First-principles data

According to r2SCAN-D4/SMD//B3LYP-D4, the aqueous cleavage of the Si-Si bond of SiF2-Si on an edge of a ten-atom cage cut from silicon and capped with H, as on a (100) face (a cluster model of silicon) by acid hydrolysis with H3O⁺ (3 further explicit waters, etchant at 1 mol/L, an alternative to the lowest path found, associative path) (remark: this method missed its lab check; rough, as a constrained structure stands in for a saddle; probably too high, as the hydronium must stay beside the bond) has an effective activation Gibbs energy at 25 °C (maximum rise above the lowest preceding minimum, reactants included) of 135.0 kJ mol⁻¹.

According to PBEsol on HSE06 geometries, a nearest-neighbor V(Al)–Y(Al) pair in AlN (charge -1, spin 1, about Cs symmetry, nucleus: Y with 5 N at 2.10 to 2.59 Å, part of the defect, 4.19 Å from the atom with the most spin) has a ∫(ρ↑ − ρ↓) dV over the atom's Voronoi cell of 0.015 electrons.